When RbCuZrS3 (Cmcm) is calculated with r2SCAN, the a-axis hole effective mass is 0.32 m_0, the hole mass parallel to the c-axis is 0.85 m_0 and the hole effective mass along the b axis is 25 m_0.